Relaxed structures from a DFT study of Cu substituting for Si at the coincidence interface of Si-terminated CoSi2(111) with N-terminated WC-type TaN(0001)

They can include metastable forms and reference structures, such as a clean host or a free molecule. Learned potentials proposed many of the starting structures, and made any amorphous part.

A periodic cell (Co35CuN48Si69Ta36), relaxed in r2SCAN with the first 45 atoms held:
189
Lattice="9.3964 3.255 0 -7.5171 6.51 0 -0.7754 0.2275 25.0582" pbc="T T T"
Ta 1.243 6.477 20.294
Ta -1.62 7.061 20.345
Ta -4.402 7.584 20.32
Ta 0.317 9.251 20.282
Ta 0.34 1.654 20.4
Ta -2.516 2.176 20.389
Ta 5.021 3.206 20.403
Ta 2.19 3.766 20.399
Ta -0.641 4.386 20.411
Ta -3.502 4.877 20.402
Ta -6.312 5.417 20.385
Ta 4.037 5.917 20.4
N -1.221 1.073 21.616
N 5.325 4.849 21.649
N 1.466 8.096 21.562
N -2.223 3.815 21.657
N -5.101 4.271 21.656
N -0.349 6.086 21.668
N -5.903 7.038 21.727
N -1.121 8.677 21.718
N 3.455 2.626 21.77
N 0.604 3.313 21.799
N 2.375 5.402 21.755
N -3.159 6.54 21.75
Si 0.085 7.573 22.545
Si -4.241 7.507 22.83
Si 1.646 4.193 22.98
Si -0.588 0.895 23.198
Si -2.207 4.074 23.346
Si 5.314 4.475 23.313
Si 3.679 7.435 23.266
Co -2.213 6.383 23.612
Co -6.064 6.495 23.664
Co 6.92 2.899 23.793
Co 3.489 3.047 23.754
Co 1.75 6.306 23.801
Co -0.223 3.015 23.899
Co -4.011 3.235 24.411
Si -0.274 5.268 24.539
Si -4.089 5.486 24.519
Si 1.522 8.485 24.531
Si -2.158 1.924 24.7
Si 1.625 2.029 24.684
Si 3.479 5.184 24.723
Si -2.314 8.387 24.719
Si -1.381 6.012 0.987
Si 2.344 6.031 1.034
Si -5.21 6.051 0.994
Si 0.413 9.238 1.048
Si 0.474 2.759 1.112
Si 4.207 2.775 1.095
Si 6.073 5.904 1.455
Co -3.29 4.893 1.695
Co 0.461 4.941 1.788
Co 2.327 8.203 1.766
Co -1.397 1.615 1.906
Co 2.353 1.655 1.869
Co 4.161 4.9 1.936
Co -1.459 8.145 1.872
Si -1.389 3.837 2.635
Si -3.316 7.042 2.627
Si 0.459 7.099 2.584
Si 4.18 7.125 2.629
Si 0.487 0.569 2.662
Si 2.294 3.818 2.668
Si 6.08 3.769 2.705
Si -3.293 4.883 4.089
Si 0.457 4.891 4.125
Si 2.346 8.177 4.112
Si -1.424 1.607 4.206
Si 2.328 1.642 4.17
Si 4.185 4.895 4.216
Si -1.443 8.153 4.174
Co -1.415 3.777 4.929
Co -3.33 7.043 4.913
Co 0.481 7.079 4.858
Co 4.224 7.097 4.914
Co 0.471 0.554 4.98
Co 2.308 3.796 4.974
Co 6.061 3.814 4.989
Si -1.401 5.987 5.564
Si 4.193 2.712 5.739
Si 2.337 5.995 5.666
Si 6.079 5.98 5.74
Si 0.445 9.232 5.68
Si 0.462 2.699 5.774
Si -5.192 5.976 5.766
Si -1.379 3.716 7.205
Si -3.317 7.095 7.177
Si 0.503 7.101 7.152
Si 4.174 7.052 7.191
Si 0.462 0.519 7.272
Si 2.339 3.762 7.252
Si 6.04 3.812 7.275
Co -1.364 5.99 7.81
Co 2.359 5.959 7.935
Co 0.432 9.244 7.974
Co 4.186 2.679 8.104
Co 6.016 5.983 8.12
Co 0.473 2.667 8.198
Co -5.197 5.928 8.181
Si -3.198 4.937 8.326
Si 0.485 4.932 8.591
Si -1.425 8.095 8.736
Si -1.471 1.607 8.814
Si 2.236 8.052 8.844
Si 2.393 1.576 8.868
Si 4.092 4.817 8.955
Si -1.537 5.819 10.055
Si 0.345 9.232 10.191
Si 5.99 5.712 10.344
Si 0.618 2.158 10.424
Si 4.241 2.604 10.408
Co -3.609 4.754 10.407
Cu 2.225 5.676 10.39
Si -5.516 5.988 10.438
Co 0.125 4.278 10.672
Co -1.337 7.951 11.043
Co -1.436 1.542 11.148
Co 1.893 7.971 11.188
Co 4.288 4.763 11.401
Co 2.472 1.51 11.573
Si -1.893 3.81 11.601
Si -3.247 6.657 11.572
Si 4.037 7.092 11.619
Si 0.233 6.316 11.658
Si 6.144 3.638 11.999
Si 1.918 3.859 12.192
Si -7.476 6.613 12.278
N -1.22 1.072 13.144
N -1.269 8.754 13.102
N 3.224 2.736 13.184
N 5.316 4.781 13.151
N -6.063 7.099 13.175
N 1.597 8.245 13.174
N 0.643 3.322 13.348
N -2.185 3.826 13.277
N -5.049 4.293 13.261
N 2.431 5.278 13.274
N -0.292 6.002 13.27
N -3.144 6.476 13.263
Ta -2.522 2.161 14.514
Ta 4.938 3.217 14.521
Ta -3.478 4.87 14.534
Ta 4.056 5.911 14.518
Ta 1.27 6.55 14.514
Ta -1.584 7.085 14.502
Ta -4.443 7.595 14.505
Ta 0.28 9.227 14.526
Ta 0.285 1.687 14.583
Ta -0.641 4.371 14.564
Ta -6.255 5.42 14.554
Ta 2.165 3.788 14.702
N -1.282 1.098 16.019
N -2.219 3.793 16.015
N -5.032 4.317 16.012
N 5.301 4.867 16.007
N -0.325 5.988 16.001
N -3.156 6.51 15.99
N -5.976 7.064 16.024
N 1.556 8.148 16.003
N -1.281 8.685 15.994
N 3.428 2.686 16.051
N 0.592 3.268 16.088
N 2.501 5.437 16.053
Ta 1.234 6.514 17.435
Ta -1.591 7.052 17.429
Ta -4.406 7.584 17.446
Ta 0.292 9.229 17.426
Ta 0.288 1.632 17.479
Ta -2.53 2.174 17.458
Ta 4.995 3.252 17.457
Ta 2.175 3.796 17.506
Ta -0.659 4.348 17.476
Ta -3.47 4.876 17.457
Ta -6.282 5.422 17.45
Ta 4.059 5.962 17.467
N 1.55 8.136 18.844
N -1.262 1.106 18.883
N 3.442 2.704 18.904
N 0.604 3.27 18.927
N -2.218 3.809 18.918
N -5.045 4.329 18.909
N 5.311 4.866 18.912
N 2.493 5.411 18.894
N -0.343 5.978 18.87
N -3.157 6.496 18.879
N -5.979 7.045 18.895
N -1.27 8.675 18.864

A periodic cell (Co35CuN48Si69Ta36), relaxed in r2SCAN with the first 45 atoms held:
189
Lattice="9.3964 3.255 0 -7.5171 6.51 0 -0.7754 0.2275 25.0582" pbc="T T T"
Ta 1.243 6.477 20.294
Ta -1.62 7.061 20.345
Ta -4.402 7.584 20.32
Ta 0.317 9.251 20.282
Ta 0.34 1.654 20.4
Ta -2.516 2.176 20.389
Ta 5.021 3.206 20.403
Ta 2.19 3.766 20.399
Ta -0.641 4.386 20.411
Ta -3.502 4.877 20.402
Ta -6.312 5.417 20.385
Ta 4.037 5.917 20.4
N -1.221 1.073 21.616
N 5.325 4.849 21.649
N 1.466 8.096 21.562
N -2.223 3.815 21.657
N -5.101 4.271 21.656
N -0.349 6.086 21.668
N -5.903 7.038 21.727
N -1.121 8.677 21.718
N 3.455 2.626 21.77
N 0.604 3.313 21.799
N 2.375 5.402 21.755
N -3.159 6.54 21.75
Si 0.085 7.573 22.545
Si -4.241 7.507 22.83
Si 1.646 4.193 22.98
Si -0.588 0.895 23.198
Si -2.207 4.074 23.346
Si 5.314 4.475 23.313
Si 3.679 7.435 23.266
Co -2.213 6.383 23.612
Co -6.064 6.495 23.664
Co 6.92 2.899 23.793
Co 3.489 3.047 23.754
Co 1.75 6.306 23.801
Co -0.223 3.015 23.899
Co -4.011 3.235 24.411
Si -0.274 5.268 24.539
Si -4.089 5.486 24.519
Si 1.522 8.485 24.531
Si -2.158 1.924 24.7
Si 1.625 2.029 24.684
Si 3.479 5.184 24.723
Si -2.314 8.387 24.719
Si 7.93 2.77 1.048
Si -1.38 6.049 0.989
Si -5.208 6.092 0.995
Si 2.348 6.078 1.032
Si 0.476 2.81 1.105
Si 4.21 2.815 1.094
Si 6.075 5.972 1.463
Co -3.289 4.954 1.708
Co 0.466 4.993 1.786
Co 2.325 8.254 1.768
Co -1.399 1.672 1.894
Co 2.355 1.706 1.867
Co 4.17 4.954 1.932
Co -1.455 8.193 1.874
Si -1.385 3.9 2.632
Si -3.314 7.111 2.633
Si 0.463 7.153 2.593
Si 4.18 7.187 2.632
Si 0.488 0.632 2.655
Si 6.086 3.828 2.696
Si 2.298 3.879 2.658
Si -3.292 4.988 4.091
Si 0.466 4.994 4.12
Si 2.35 8.28 4.115
Si -1.414 1.717 4.191
Si 2.334 1.749 4.166
Si 4.2 5.01 4.214
Si -1.431 8.254 4.176
Co -1.416 3.886 4.916
Co -3.325 7.157 4.924
Co 0.49 7.184 4.874
Co 4.228 7.215 4.918
Co 0.477 0.671 4.972
Co 2.321 3.91 4.96
Co 6.081 3.926 4.976
Si -1.397 6.087 5.553
Si -3.315 2.843 5.733
Si 4.212 2.839 5.721
Si 2.352 6.106 5.682
Si 0.461 9.353 5.685
Si 0.468 2.828 5.756
Si -5.192 6.103 5.769
Si -1.4 3.878 7.183
Si 2.369 3.932 7.231
Si 4.179 7.218 7.191
Si -3.33 7.265 7.187
Si 0.529 7.264 7.163
Si 0.479 0.702 7.265
Si 6.097 3.966 7.253
Co -1.381 6.177 7.791
Co 2.383 6.124 8.004
Co 0.478 9.402 7.996
Co -3.375 2.892 8.112
Co 4.235 2.872 8.079
Co 0.482 2.869 8.167
Co -5.205 6.11 8.197
Si -3.207 5.101 8.339
Si 0.465 5.108 8.475
Si -1.468 1.786 8.792
Si -1.382 8.277 8.753
Si 2.43 1.799 8.868
Si 4.149 4.998 8.893
Si 2.266 8.226 8.89
Si -1.559 6.044 10.048
Si 0.444 9.367 10.223
Si 4.371 2.86 10.347
Si 2.174 5.939 10.272
Si 0.661 2.438 10.399
Co -3.591 4.923 10.434
Si 5.923 5.863 10.387
Si -5.358 6.308 10.434
Co 0.147 4.579 10.571
Co -1.459 1.738 11.055
Co -1.311 8.182 11.111
Co 1.811 7.934 11.322
Co 4.01 5.017 11.433
Co 2.712 1.97 11.502
Si -1.873 3.957 11.596
Si -3.214 6.849 11.635
Si 4.056 7.314 11.619
Si 0.126 6.473 11.742
Cu 0.468 0.555 11.783
Si 1.673 3.974 12.121
Si 6.464 3.754 12.245
N -1.39 1.067 13.111
N 5.293 4.747 13.115
N -1.273 8.713 13.129
N 2.446 5.226 13.183
N 1.558 8.094 13.236
N 3.335 2.655 13.29
N -2.184 3.83 13.277
N -5.027 4.295 13.282
N -0.322 5.976 13.315
N -3.114 6.468 13.297
N -6.003 7.048 13.348
N 0.631 3.279 13.363
Ta 0.244 1.611 14.526
Ta -2.548 2.173 14.529
Ta 4.941 3.199 14.535
Ta -6.289 5.391 14.529
Ta 4.061 5.884 14.5
Ta 1.266 6.484 14.532
Ta -4.427 7.553 14.528
Ta 0.302 9.189 14.503
Ta -0.64 4.338 14.586
Ta -3.472 4.852 14.553
Ta -1.576 7.062 14.552
Ta 2.178 3.744 14.67
N -1.288 1.078 16.01
N -2.217 3.781 16.028
N -5.04 4.299 16.011
N 5.295 4.856 16.015
N 2.507 5.403 16.04
N -0.327 5.959 16.026
N -3.155 6.487 16.022
N -5.99 7.042 16.029
N 1.549 8.116 16
N -1.275 8.668 16.013
N 3.426 2.67 16.058
N 0.591 3.233 16.073
Ta -6.287 5.405 17.447
Ta 1.236 6.494 17.438
Ta -1.59 7.038 17.445
Ta 0.292 9.214 17.423
Ta 0.285 1.616 17.468
Ta -2.531 2.16 17.461
Ta 4.995 3.239 17.462
Ta 2.173 3.778 17.496
Ta -0.656 4.328 17.482
Ta -3.475 4.861 17.465
Ta 4.055 5.947 17.462
Ta -4.412 7.57 17.455
N 1.549 8.127 18.844
N -1.263 1.098 18.881
N 3.441 2.699 18.905
N 0.605 3.259 18.925
N -2.219 3.801 18.922
N -5.048 4.32 18.909
N 5.309 4.86 18.914
N 2.492 5.399 18.893
N -0.342 5.968 18.875
N -3.159 6.488 18.885
N -5.982 7.037 18.895
N -1.268 8.671 18.868

A slab (Co35CuN48Si69Ta36), relaxed in r2SCAN with the first 45 atoms held:
189
Lattice="9.3964 3.255 0 -7.5171 6.51 0 0 0 36.38" pbc="T T F"
Ta 7.834 2.741 13.385
Ta 1.243 6.477 13.397
Ta -1.62 7.061 13.447
Ta -4.402 7.584 13.423
Ta 0.34 1.654 13.502
Ta 5.021 3.206 13.506
Ta 2.19 3.766 13.502
Ta -0.641 4.386 13.514
Ta -3.502 4.877 13.504
Ta 6.88 5.431 13.491
Ta 4.037 5.917 13.502
Ta 3.084 8.672 13.487
N -1.221 1.073 14.719
N 1.466 8.096 14.665
N -2.223 3.815 14.759
N 5.325 4.849 14.752
N -0.349 6.086 14.77
N -5.903 7.038 14.83
N 4.295 7.526 14.759
N -1.121 8.677 14.821
N 3.455 2.626 14.873
N 0.604 3.313 14.901
N 2.375 5.402 14.858
N -3.159 6.54 14.853
Si 0.085 7.573 15.648
Si -4.241 7.507 15.932
Si 1.646 4.193 16.083
Si -0.588 0.895 16.301
Si -2.207 4.074 16.448
Si 5.314 4.475 16.415
Si 3.679 7.435 16.369
Co -2.213 6.383 16.715
Co -6.064 6.495 16.767
Co 6.92 2.899 16.895
Co 3.489 3.047 16.857
Co 1.75 6.306 16.904
Co -0.223 3.015 17.001
Co 5.385 6.49 17.513
Si -0.274 5.268 17.642
Si -4.089 5.486 17.621
Si 1.522 8.485 17.634
Si -2.158 1.924 17.802
Si 5.203 1.877 17.822
Si 1.625 2.029 17.787
Si 3.479 5.184 17.825
N 1.542 0.548 6.513
N 6.242 2.172 6.504
N 3.427 2.716 6.516
N 0.609 3.262 6.521
N -2.211 3.803 6.524
N 8.124 4.349 6.513
N 5.307 4.887 6.523
N 2.492 5.427 6.514
N -0.333 5.969 6.508
N -3.156 6.511 6.512
N 4.364 7.598 6.52
N 1.545 8.142 6.5
Ta 3.112 1.078 7.578
Ta 0.295 1.626 7.587
Ta 7.812 2.709 7.565
Ta 4.995 3.249 7.584
Ta 2.177 3.793 7.588
Ta -0.644 4.336 7.591
Ta -3.465 4.875 7.593
Ta 6.874 5.423 7.594
Ta 4.058 5.961 7.593
Ta 1.237 6.503 7.567
Ta -1.587 7.045 7.571
Ta 3.113 8.674 7.578
N 1.546 0.539 9.144
N 6.243 2.166 9.133
N 3.429 2.708 9.148
N 8.127 4.347 9.145
N 2.493 5.414 9.145
N -0.334 5.957 9.137
N -3.154 6.499 9.143
N 1.551 8.132 9.128
N 0.609 3.253 9.155
N -2.212 3.794 9.158
N 5.308 4.878 9.156
N 4.368 7.585 9.152
Ta 7.815 2.714 10.536
Ta 1.236 6.502 10.54
Ta -1.587 7.046 10.549
Ta 3.113 1.078 10.553
Ta 0.297 1.63 10.57
Ta 4.996 3.251 10.568
Ta 2.177 3.79 10.571
Ta -0.647 4.337 10.576
Ta -3.468 4.873 10.576
Ta 6.873 5.427 10.578
Ta 4.056 5.958 10.578
Ta 3.114 8.674 10.558
N 1.54 0.534 12.001
N -1.255 1.105 11.991
N 6.249 2.165 11.976
N 3.439 2.707 12.006
N 0.612 3.267 12.024
N -2.214 3.808 12.03
N 5.311 4.867 12.024
N 2.49 5.401 11.996
N -0.342 5.971 11.979
N -3.158 6.495 11.992
N 4.35 7.582 12.02
N 1.55 8.13 11.952
Si -2.169 6.257 19.149
Si 7.147 2.97 19.213
Si -5.998 6.287 19.153
Si 1.562 6.274 19.194
Si -0.304 3.007 19.265
Si 3.433 3.013 19.25
Si 5.295 6.155 19.618
Co -4.082 5.139 19.873
Co -0.328 5.195 19.946
Co 1.537 8.441 19.939
Co 1.577 1.89 20.024
Co 5.28 1.877 20.044
Co 3.391 5.146 20.088
Co 7.221 5.127 20.065
Si -0.293 0.814 20.807
Si -2.17 4.098 20.789
Si 1.508 4.067 20.776
Si -4.096 7.29 20.798
Si -0.327 7.34 20.789
Si 3.391 7.366 20.79
Si 5.309 4.014 20.861
Si 1.551 1.895 22.321
Si 5.316 1.883 22.349
Si -4.083 5.15 22.272
Si -0.323 5.176 22.282
Si 1.55 8.425 22.291
Si 3.429 5.146 22.364
Si 7.185 5.142 22.366
Co 1.538 4.07 23.04
Co -0.327 0.817 23.115
Co -2.193 4.08 23.079
Co 5.299 4.055 23.145
Co -4.093 7.311 23.093
Co -0.306 7.329 23.103
Co 3.426 7.329 23.082
Si -5.968 6.23 23.846
Si -2.203 6.245 23.838
Si 5.319 6.252 23.843
Si -0.332 2.987 23.862
Si 3.415 2.97 23.866
Si 7.194 2.981 23.873
Si 1.555 6.239 23.86
Si 1.547 4.068 25.247
Si -0.342 0.814 25.407
Si -2.181 4.092 25.382
Si 5.314 4.051 25.423
Si -4.118 7.33 25.391
Si -0.314 7.333 25.398
Si 3.439 7.29 25.384
Co -5.992 6.167 26.146
Co 5.384 6.25 26.147
Co -2.248 6.297 26.141
Co -0.257 3.019 26.215
Co 3.355 3.021 26.218
Co 7.192 2.98 26.192
Co 1.552 6.155 26.213
Si -0.449 5.227 26.848
Si 3.558 5.221 26.849
Si 1.546 1.748 26.853
Si -4.083 5.152 26.915
Si -2.186 1.898 26.965
Si 5.298 1.915 26.966
Si 1.544 8.386 26.966
Cu 1.551 4.064 27.79
Si -0.454 2.907 28.535
Si 3.555 2.91 28.537
Si 7.191 2.981 28.493
Si -2.178 6.218 28.468
Si 5.281 6.221 28.472
Si -5.965 6.267 28.472
Si 1.55 6.381 28.532
Co 1.558 1.965 29.103
Co -0.27 5.108 29.102
Co 3.364 5.124 29.102
Co -4.085 5.152 29.201
Co 7.126 5.134 29.285
Co -2.161 8.361 29.285
Co 1.567 8.466 29.287
Si -2.225 4.09 29.842
Si -4.096 7.294 29.844
Si 3.459 7.328 29.839
Si -0.313 0.838 29.89
Si 5.276 4.066 29.889
Si -0.314 7.291 29.889

A slab (Co35CuN48Si69Ta36), relaxed in r2SCAN with the first 45 atoms held:
189
Lattice="9.3964 3.255 0 -7.5171 6.51 0 0 0 36.38" pbc="T T F"
Ta 7.834 2.741 13.385
Ta 1.243 6.477 13.397
Ta -1.62 7.061 13.447
Ta -4.402 7.584 13.423
Ta 0.34 1.654 13.502
Ta 5.021 3.206 13.506
Ta 2.19 3.766 13.502
Ta -0.641 4.386 13.514
Ta -3.502 4.877 13.504
Ta 6.88 5.431 13.491
Ta 4.037 5.917 13.502
Ta 3.084 8.672 13.487
N -1.221 1.073 14.719
N 1.466 8.096 14.665
N -2.223 3.815 14.759
N 5.325 4.849 14.752
N -0.349 6.086 14.77
N -5.903 7.038 14.83
N 4.295 7.526 14.759
N -1.121 8.677 14.821
N 3.455 2.626 14.873
N 0.604 3.313 14.901
N 2.375 5.402 14.858
N -3.159 6.54 14.853
Si 0.085 7.573 15.648
Si -4.241 7.507 15.932
Si 1.646 4.193 16.083
Si -0.588 0.895 16.301
Si -2.207 4.074 16.448
Si 5.314 4.475 16.415
Si 3.679 7.435 16.369
Co -2.213 6.383 16.715
Co -6.064 6.495 16.767
Co 6.92 2.899 16.895
Co 3.489 3.047 16.857
Co 1.75 6.306 16.904
Co -0.223 3.015 17.001
Co 5.385 6.49 17.513
Si -0.274 5.268 17.642
Si -4.089 5.486 17.621
Si 1.522 8.485 17.634
Si -2.158 1.924 17.802
Si 5.203 1.877 17.822
Si 1.625 2.029 17.787
Si 3.479 5.184 17.825
N 1.542 0.548 6.513
N 6.242 2.172 6.504
N 3.427 2.716 6.516
N 0.609 3.262 6.521
N -2.211 3.803 6.524
N 8.124 4.349 6.513
N 5.307 4.887 6.523
N 2.492 5.427 6.514
N -0.333 5.969 6.507
N -3.156 6.51 6.512
N 4.364 7.598 6.52
N 1.545 8.142 6.5
Ta 3.112 1.078 7.578
Ta 0.295 1.626 7.587
Ta 7.812 2.709 7.565
Ta 4.995 3.249 7.584
Ta 2.177 3.792 7.588
Ta -0.644 4.336 7.591
Ta -3.465 4.875 7.592
Ta 6.874 5.423 7.594
Ta 4.058 5.961 7.593
Ta 1.237 6.503 7.567
Ta -1.587 7.045 7.571
Ta 3.113 8.674 7.578
N 1.546 0.539 9.144
N 6.243 2.166 9.133
N 3.429 2.708 9.148
N 8.127 4.347 9.145
N 2.493 5.413 9.145
N -0.334 5.957 9.137
N -3.154 6.499 9.143
N 1.551 8.132 9.128
N 0.609 3.253 9.155
N -2.212 3.794 9.158
N 5.308 4.878 9.156
N 4.368 7.585 9.152
Ta 7.815 2.714 10.536
Ta 1.236 6.502 10.54
Ta -1.587 7.046 10.549
Ta 3.113 1.078 10.553
Ta 0.297 1.63 10.57
Ta 4.996 3.251 10.568
Ta 2.177 3.79 10.571
Ta -0.647 4.336 10.576
Ta -3.468 4.873 10.576
Ta 6.873 5.427 10.578
Ta 4.056 5.958 10.578
Ta 3.114 8.673 10.558
N 1.54 0.534 12.001
N -1.255 1.105 11.991
N 6.249 2.165 11.976
N 3.439 2.707 12.006
N 0.612 3.267 12.024
N -2.214 3.808 12.03
N 5.311 4.867 12.024
N 2.49 5.401 11.996
N -0.342 5.971 11.979
N -3.158 6.495 11.992
N 4.35 7.582 12.02
N 1.55 8.13 11.952
Si -2.167 6.252 19.149
Si 3.429 3.012 19.249
Si 7.144 2.969 19.21
Si -5.998 6.289 19.151
Si 1.559 6.271 19.192
Si -0.304 3.006 19.265
Si 5.281 6.149 19.616
Co -4.084 5.133 19.867
Co 1.535 8.44 19.934
Co 1.574 1.894 20.029
Co 5.278 1.872 20.041
Co -0.324 5.187 19.954
Co 3.379 5.138 20.092
Co 7.212 5.126 20.059
Si -0.298 0.813 20.796
Si -2.174 4.093 20.784
Si 1.507 4.062 20.817
Si -4.1 7.287 20.793
Si -0.328 7.336 20.78
Si 3.385 7.361 20.785
Si 5.3 4.01 20.852
Si 1.55 1.896 22.331
Si 5.302 1.884 22.345
Si -4.09 5.148 22.261
Si -0.329 5.164 22.294
Si 1.543 8.416 22.286
Si 3.411 5.143 22.371
Si 7.183 5.144 22.36
Co -0.333 0.807 23.091
Co -2.213 4.076 23.071
Co 1.528 4.064 23.102
Co 5.296 4.058 23.126
Co -4.094 7.297 23.083
Co -0.32 7.326 23.08
Co 3.424 7.336 23.073
Si -0.345 2.979 23.848
Si -5.976 6.234 23.843
Si -2.204 6.236 23.833
Si 1.549 6.24 23.843
Si 5.303 6.244 23.837
Si 3.411 2.963 23.851
Si 7.186 2.976 23.852
Si -0.334 0.804 25.394
Si -2.21 4.066 25.382
Si 1.542 4.061 25.389
Si 5.307 4.059 25.414
Si -4.094 7.317 25.389
Si -0.331 7.32 25.385
Si 3.426 7.318 25.385
Co -5.97 6.228 26.148
Co -2.212 6.236 26.139
Co 5.311 6.236 26.146
Co -0.332 2.974 26.156
Co 3.419 2.976 26.158
Co 7.187 2.973 26.156
Co 1.545 6.23 26.151
Si 1.547 1.884 26.908
Si 5.306 1.887 26.929
Si -4.089 5.147 26.913
Si -0.337 5.145 26.899
Si 7.18 5.145 26.924
Si 3.428 5.15 26.899
Si 1.551 8.402 26.927
Si -2.202 6.219 28.444
Si -0.354 2.961 28.464
Si 3.445 2.964 28.465
Si 7.185 2.976 28.452
Si -5.968 6.245 28.451
Si 5.288 6.226 28.45
Si 1.544 6.256 28.462
Co 1.552 1.882 29.176
Co 5.322 1.87 29.212
Co -4.092 5.145 29.198
Co -0.341 5.144 29.168
Co 7.158 5.14 29.208
Co 3.427 5.152 29.168
Co 1.553 8.423 29.211
Si 5.302 4.048 29.847
Si -2.226 4.061 29.838
Si -4.081 7.299 29.846
Si -0.324 7.315 29.849
Si 3.432 7.326 29.84
Si -0.342 0.81 29.852
Cu 1.545 4.06 29.958

A slab (Co35CuN48Si69Ta36), relaxed in r2SCAN with the first 45 atoms held:
189
Lattice="9.3964 3.255 0 -7.5171 6.51 0 0 0 36.38" pbc="T T F"
Ta 7.834 2.741 13.385
Ta 1.243 6.477 13.397
Ta -1.62 7.061 13.447
Ta -4.402 7.584 13.423
Ta 0.34 1.654 13.502
Ta 5.021 3.206 13.506
Ta 2.19 3.766 13.502
Ta -0.641 4.386 13.514
Ta -3.502 4.877 13.504
Ta 6.88 5.431 13.491
Ta 4.037 5.917 13.502
Ta 3.084 8.672 13.487
N -1.221 1.073 14.719
N 1.466 8.096 14.665
N -2.223 3.815 14.759
N 5.325 4.849 14.752
N -0.349 6.086 14.77
N -5.903 7.038 14.83
N 4.295 7.526 14.759
N -1.121 8.677 14.821
N 3.455 2.626 14.873
N 0.604 3.313 14.901
N 2.375 5.402 14.858
N -3.159 6.54 14.853
Si 0.085 7.573 15.648
Si -4.241 7.507 15.932
Si 1.646 4.193 16.083
Si -0.588 0.895 16.301
Si -2.207 4.074 16.448
Si 5.314 4.475 16.415
Si 3.679 7.435 16.369
Co -2.213 6.383 16.715
Co -6.064 6.495 16.767
Co 6.92 2.899 16.895
Co 3.489 3.047 16.857
Co 1.75 6.306 16.904
Co -0.223 3.015 17.001
Co 5.385 6.49 17.513
Si -0.274 5.268 17.642
Si -4.089 5.486 17.621
Si 1.522 8.485 17.634
Si -2.158 1.924 17.802
Si 5.203 1.877 17.822
Si 1.625 2.029 17.787
Si 3.479 5.184 17.825
N 1.542 0.548 6.513
N 6.242 2.172 6.504
N 3.427 2.716 6.516
N 0.609 3.262 6.521
N -2.211 3.803 6.524
N 8.124 4.349 6.513
N 5.307 4.886 6.523
N 2.492 5.427 6.514
N -0.333 5.969 6.507
N -3.156 6.51 6.512
N 4.364 7.598 6.52
N 1.545 8.142 6.5
Ta 3.112 1.078 7.578
Ta 0.295 1.626 7.587
Ta 7.812 2.709 7.564
Ta 4.995 3.249 7.584
Ta 2.177 3.792 7.588
Ta -0.644 4.336 7.591
Ta -3.465 4.875 7.592
Ta 6.874 5.423 7.594
Ta 4.058 5.961 7.593
Ta 1.237 6.503 7.567
Ta -1.587 7.045 7.571
Ta 3.113 8.674 7.578
N 1.546 0.539 9.144
N 6.243 2.166 9.133
N 3.429 2.708 9.148
N 8.127 4.347 9.145
N 2.493 5.413 9.145
N -0.334 5.957 9.137
N -3.154 6.499 9.143
N 1.551 8.132 9.128
N 0.609 3.253 9.155
N -2.212 3.794 9.158
N 5.308 4.878 9.156
N 4.368 7.585 9.152
Ta 7.815 2.714 10.536
Ta 1.236 6.502 10.54
Ta -1.587 7.046 10.549
Ta 3.113 1.078 10.553
Ta 0.297 1.63 10.57
Ta 4.996 3.251 10.568
Ta 2.177 3.79 10.571
Ta -0.647 4.336 10.576
Ta -3.468 4.873 10.576
Ta 6.873 5.427 10.578
Ta 4.056 5.958 10.577
Ta 3.114 8.673 10.558
N 1.54 0.534 12.001
N -1.255 1.105 11.991
N 6.249 2.165 11.976
N 3.439 2.707 12.006
N 0.612 3.267 12.024
N -2.214 3.808 12.03
N 5.311 4.867 12.024
N 2.49 5.401 11.996
N -0.342 5.971 11.979
N -3.158 6.495 11.992
N 4.35 7.582 12.02
N 1.55 8.13 11.952
Si -2.169 6.249 19.148
Si 3.426 3.009 19.249
Si 7.143 2.965 19.21
Si -6 6.286 19.154
Si 1.558 6.269 19.191
Si -0.306 3.003 19.265
Si 5.276 6.144 19.615
Co -4.085 5.128 19.863
Co 1.533 8.435 19.934
Co 1.572 1.892 20.032
Co 5.273 1.867 20.039
Co -0.325 5.184 19.955
Co 3.374 5.133 20.094
Co 7.211 5.121 20.056
Si -0.301 0.808 20.803
Si 5.299 4.004 20.847
Si -2.177 4.087 20.781
Si 1.504 4.057 20.815
Si -4.102 7.28 20.798
Si -0.331 7.332 20.777
Si 3.384 7.357 20.792
Si 1.545 1.887 22.337
Si 5.293 1.872 22.344
Si -4.094 5.142 22.259
Si -0.335 5.159 22.297
Si 1.54 8.41 22.286
Si 3.408 5.146 22.375
Si 7.186 5.134 22.358
Co -0.33 0.794 23.099
Co -2.218 4.067 23.064
Co 1.526 4.059 23.105
Co 5.294 4.05 23.113
Co -4.106 7.283 23.09
Co -0.326 7.319 23.075
Co 3.424 7.341 23.081
Si -0.347 2.969 23.843
Si 3.409 2.954 23.845
Si 7.182 2.967 23.847
Si -2.21 6.226 23.83
Si 1.547 6.239 23.84
Si 5.3 6.235 23.833
Si -5.98 6.228 23.89
Si -0.338 0.803 25.398
Si 1.539 4.045 25.402
Si 5.301 4.049 25.4
Si -2.221 4.057 25.379
Si -4.088 7.304 25.392
Si -0.327 7.312 25.385
Si 3.415 7.31 25.387
Co -0.348 2.971 26.146
Co 3.423 2.961 26.145
Co 7.182 2.969 26.147
Co -2.202 6.225 26.136
Co 1.542 6.214 26.145
Co 5.296 6.219 26.135
Co -5.973 6.225 26.178
Si 1.539 1.898 26.93
Si 5.306 1.881 26.917
Si -4.076 5.127 26.915
Si -0.335 5.135 26.928
Si 3.421 5.129 26.914
Si 7.174 5.138 26.914
Si 1.531 8.38 26.929
Si -0.349 2.98 28.442
Si 3.426 2.968 28.441
Si 7.172 2.97 28.442
Si -2.201 6.222 28.436
Si 1.534 6.207 28.442
Si 5.296 6.213 28.437
Cu -5.979 6.221 28.546
Co 1.534 1.92 29.217
Co 5.309 1.882 29.206
Co -4.061 5.119 29.202
Co -0.339 5.136 29.224
Co 3.42 5.123 29.203
Co 7.167 5.142 29.202
Co 1.508 8.367 29.217
Si -0.37 0.81 29.836
Si -2.222 4.048 29.849
Si 5.299 4.046 29.846
Si -4.07 7.32 29.831
Si 3.423 7.272 29.828
Si 1.545 4.049 29.856
Si -0.338 7.306 29.858
